Calculated properties

| crystal | symmetry | case | theory | remark | result | lab value |
|---|---|---|---|---|---|---|
| SrSnO2 | P4mm | - | DFT (LDA) | doubtful | hole effective mass (harmonic mean over directions) 0.505 m_e | - |
| MgZnCl<sub>4</sub> | P-4m2 | +2% uniaxial strain along [110] | rev-vdW-DF2 | - | hole effective mass (harmonic mean over directions) 1.710 m_e; strain energy per atom 0.344 meV atom⁻¹; uniaxial stress (tension positive) 0.264 GPa | - |
| GeSiO4 | Cmmm | +1% uniaxial strain along [100] | DFT-PBEsol | - | hole effective mass (harmonic mean over directions) 1.284 m_e; strain energy per atom 1.193 meV atom⁻¹; uniaxial stress (tension positive) 4.699 GPa | - |
| α-SnSe | Pnma | - | DFT (LDA) | - | hole effective mass (harmonic mean over directions) 0.226 m_e | hole mass 0.15 m_e (orthorhombic, density-of-states) |
| K<sub>2</sub>HF | P4/mmm | +3% biaxial strain in the (110) plane | DFT-r2SCAN | - | hole effective mass (harmonic mean over directions) 1.379 m_e; strain energy per atom 5.737 meV atom⁻¹; average in-plane stress (tensile positive) 1.403 GPa | - |
| Pb<sub>2</sub>Zn<sub>3</sub>S<sub>4</sub>Se | R3m | - | DFT-PBEsol | - | hole effective mass (harmonic mean over directions) 0.376 m_e | - |
| NaIO<sub>2</sub>Br<sub>2</sub> | Cmcm | - | LAK | doubtful | hole effective mass (harmonic mean over directions) 1.979 m_e | - |
| La<sub>2</sub>Zr<sub>2</sub>O<sub>7</sub> | Fd-3m | +4.5% uniaxial strain along [001], other dimensions held | DFT-r2SCAN | doubtful | hole effective mass (harmonic mean over directions) 0.832 m_e | - |
| Y<sub>2</sub>ScInN<sub>4</sub> | R-3m | - | DFT-PBE | - | hole effective mass (harmonic mean over directions) 0.556 m_e | - |
| CaAl<sub>2</sub>ZrO<sub>6</sub> | R32 | on the lattice of CaAl2TiO6 | DFT-r2SCAN | doubtful | hole effective mass (harmonic mean over directions) 1.798 m_e | - |
| anti-Ruddlesden-Popper Ba<sub>4</sub>Sb<sub>2</sub>O | - | - | RPBE | - | hole effective mass (harmonic mean over directions) 0.297 m_e | - |
| B<sub>2</sub>NP | Pmm2 | at 1.5 GPa | mBJ | - | hole effective mass (harmonic mean over directions) 0.527 m_e | - |
| GeCSi<sub>2</sub>O<sub>8</sub> | P3 | - | DFT-PBE | - | hole effective mass (harmonic mean over directions) 2.002 m_e | - |
| Mg<sub>3</sub>CdZn<sub>2</sub>O<sub>6</sub> | Pm | - | vdW-DF-cx | doubtful | hole effective mass (harmonic mean over directions) 0.779 m_e | - |
| LiAg<sub>3</sub>Cl<sub>4</sub> | C2/m | +3% biaxial strain in the (001) plane | DFT-PBE | doubtful | hole effective mass (harmonic mean over directions) 0.999 m_e | - |
| KI | Fm-3m | - | WC | - | hole effective mass (harmonic mean over directions) 0.996 m_e | - |